Calculated properties

[PBEsol on r2SCAN+rVV10 geometries] vacuum-separated HfO2 (110) slab containing 8 cation planes and constructed from the non-centrosymmetric orthorhombic structure (space group Pca2_1), polar axis c, at -3% biaxial strain, bare (remark: not checked against measurements; it may have no barrier to the lower form; only metastable): surface energy (mean of both faces, relative to the equally strained crystal) = 1.9 J/m2, energy relative to the bulk monoclinic (P21/c) phase without strain = 645.1 meV per cation, magnitude of the difference between its faces' vacuum levels = 0.01 eV
[HSE06 ΔSCF on r2SCAN geometries] non-crystalline In–Ga–Zn oxide with [In]:[Ga]:[Zn] = 2:3:1, In atom (neighbours O at 2.09, 2.14, 2.14, 2.24, 2.30 and 2.41 Å; nearest metal Ga at 3.12 Å), defect-free, quenched sample 2 (remark: not checked against measurements; a learned potential made the glass): core-level In 3d binding-energy shift (relative to its element's mean in the defect-free film) = -0.07 eV
[r2SCAN+rVV10] monoclinic (P21/c) HfO2 with Co on 3.12% of the cation sites and compensating vacancies on 1.56% of the O sites, stress-free, one quasi-random Hf31CoO63 cell: effective coordination number of Co = 5.7, mean bond length of Co = 2.118 Å, effective coordination number of Hf = 6.7, mean bond length of Hf = 2.122 Å, effective coordination number of O = 3.4, mean bond length of O = 2.123 Å
[r2SCAN+rVV10] bare tungsten(110), (cyclopentadienyl)tris(dimethylamido)zirconium adsorbed on a full inhibitor layer of aniline (bound by aniline → C6H6N* + ½ H2; 2.0 per nm²), 1.48 nm² cell (remark: not checked against measurements; its electronic state is in doubt): molecular adsorption energy (negative if bound) = -1.12 eV
[r2SCAN ΔSCF on r2SCAN+rVV10 geometries] α-cristobalite SiO2(101) with 2.4 OSiMe3 and 2.4 OH per nm², O atom (in CO2; bonded to C) of reacted CO2 (turned into C2H3O2 (with CH3 from the slab, on Si)), coverage 0.61 per nm² (remark: not checked against measurements; one of several forms of this termination; other products may be lower): core-level O 1s binding-energy shift (relative to O bonded to C in gaseous CO2) = -4.36 eV, initial-state part of the O 1s shift (relative to O bonded to C in gaseous CO2) = -2.42 eV, final-state (screening) part of the O 1s shift (relative to O bonded to C in gaseous CO2) = -1.94 eV
[r2SCAN] SiO2/Si(001) interface (model 2), Si dangling bond (backed by three Si, a model of the Pb1 centre) near the interface, 1.1 Å into the Si from interface 2, total charge +1, reaction: Si-H + H on an anion → bare Si + H2 (remark: one path at one site in one model; the H2 is bound to the site; the same calculation in HSE06 missed its lab check): energy of the initial state relative to the neutral dangling bond alone, H2 in the gas and a hole at the valence edge of Si = 0.24 eV, energy of the transition state relative to the neutral dangling bond alone, H2 in the gas and a hole at the valence edge of Si = 0.79 eV, energy of the final state relative to the neutral dangling bond alone, H2 in the gas and a hole at the valence edge of Si = 0.44 eV
[r2SCAN] 2H-tungsten diselenide, N–vacancy complex (NSe–VSe), 2H polytype, at the measured lattice, charge -1 (remark: the ground state's spin is unsure): Bader charge of W (one atom 3.6 Å from the defect's centre) = 1.29 e, Bader charge of Se (one atom 3.6 Å from the defect's centre) = -0.52 e, Bader charge of Se (mean over 2 atoms 4.2 Å from the defect's centre) = -0.58 e, Bader charge of Se (mean over 2 atoms 4.3 Å from the defect's centre) = -0.57 e, Bader charge of Se (one atom 4.8 Å from the defect's centre) = -0.58 e, Bader charge of Se (one atom 4.9 Å from the defect's centre) = -0.57 e
[ωB97M-V//r2SCAN+rVV10] AlEt3 adsorbed on Ge(100)-(2×1), with one Cl on each dimer atom, coverage 0.78 per nm², reacted: split into AlC4H10Cl (with Cl from the surface, on Cl) and C2H5 (on Ge), 1 Al-C bond opened (remark: not checked against measurements; counts from the monomer, though the vapour can be largely dimers; other products may be lower): reactive adsorption energy from the gas (negative if exothermic) = -2.09 eV
[DD-PBE0 on HSE06 geometries] corundum (alumina), C–vacancy complex (CAl–VAl), charge 0, spin 1, about C1 symmetry, nucleus: Al with 6 O at 1.81 to 2.05 Å, 4.23 Å from the atom with the most spin (remark: the ground state is unsure; the isotropic part lacks core polarization): isotropic ²⁷Al hyperfine coupling a = -11.0 MHz, axial ²⁷Al hyperfine coupling b (A∥ = a + 2b) = 0.51 MHz
[RPBE//rev-vdW-DF2] NiSi (space group Pnma), (100) surface, outer planes as cut: Si/Si/Ni/Ni at depths of 0.0/0.7/1.6/1.7 Å, axes: 5.2 × 3.4 × 5.6 Å (remark: not checked against measurements): work function = 4.9 eV; vs lab value: NiSi (Pnma): work function 4.84 eV
[B2GP-PLYP-D3(BJ)//ωB97X-D3(BJ)] dissociative electron ionisation of an isolated GeF2 molecule into GeF⁺, atomic fluorine and 2 outgoing electrons (remark: not checked against measurements): thermochemical threshold energy at 0 K = 13.10 eV
[r2SCAN] Gd-substituted polar orthorhombic ZrO2 with Gd on 6.25% of cation sites and 1.56% of the O sites vacant to compensate it, (001) film at +2% biaxial strain, one quasi-random Zr30Gd2O63 cell, lowest unconstrained path found for polarization reversal in 32 formula units (remark: not checked against measurements; the path passes a structure below both polar states): switching barrier = 7.2 meV per formula unit